{"formula": "calcium vanadium oxide (Ca2VO3)", "sg": "Immm, No. 71", "xc": "r2SCAN+U", "electron mass (along a) [m_e]": 0.97, "electron mass (along c) [m_e]": 1.1, "electron mass (along b) [m_e]": 2.2}
{"formula": "N4 P2 Sn1", "sg": "Cmm2, No. 35", "xc": "r2SCAN", "electron mass (along a) [m_e]": 1.5, "electron mass (along b) [m_e]": 1.6, "electron mass (along c) [m_e]": 6.0}